Simulation summary

InGaZnO₄ in the amorphous phase, In atom (bonded to 5 O and 1 H; to 6 O without the defect; 2.33 Å from the defect) at an O vacancy holding one H (charge -1; as H on metal; the missing O was bonded to 3 In and 1 Zn; nearest metals Zn at 1.6 Å, In at 1.9 Å, In at 2.4 Å, In at 2.4 Å and Ga at 3.5 Å) / LAK on r²SCAN geometries (remark: such values missed their lab check, which had only other elements; a learned potential made the glass; metals trap two of the electrons, and in HSE06 such forms are almost never as stable as charge +1) / ¹¹⁵In C_Q: -181 MHz